Simulation summary

L12 Ni3Ge (Pm-3m) by PET-OMat-S (machine-learned potential) => bulk modulus B0 190 GPa
Sr2MnCoO6 (P4/mmm), uniaxially strained by -2% along [110] by PBEsol => computed Eg 0.00 eV